amorphous In-Zn mixed oxide with a molar In-to-Zn ratio of 1:1, Zn atom (bonded to 4 O; 3.73 Å from the defect) at an O vacancy (charge +2; the missing O was bonded to 2 In and 1 Zn; nearest metals In at 2.0 Å, In at 2.1 Å, Zn at 2.8 Å, Zn at 3.3 Å and Zn at 3.5 Å) by r2SCAN meta-GGA (remark: not checked against measurements; a learned potential made the glass; without the cell's charged background, about 0.2 eV higher per unit of positive charge; with the core hole its sign may differ) -> initial-state contribution to the Zn 1s binding energy shift from the average over Zn atoms in the defect-free film 0.09 eV, Zn 1s binding energy shift without final-state effects, relative to the same atom in the absence of the defect 0.00 eV
short-circuited W(110)/Hf0.5Zr0.5O2(001)/W(110) capacitor with a polar Pca2_1 film, 8 cation planes thick, ordered alloy, bcc W strained to fit the film, abrupt single-domain model, polarization counted from cubic fluorite, with 1/2 O removed for each outermost cation at its top interface, polarized toward the top interface, at the interface that the polarization points away from by r²SCAN+rVV10 (remark: not checked against measurements) -> surface density of contacts between the film's Hf and the electrode's W 15.1 per nm², minimum distance between Hf in the film and W in the electrode 2.94 Å, average Hf(film)–W(electrode) contact distance 3.51 Å